Computed values

In₂Ge₂O₆F in Fd3̄m, #227 by r2SCAN+rVV10, from the optical spectrum -> free-carrier plasma energy 1.83 eV
Sc4N3 in C2/m by r2SCAN -> shear modulus of elasticity 118 GPa, elastic modulus (E) 284 GPa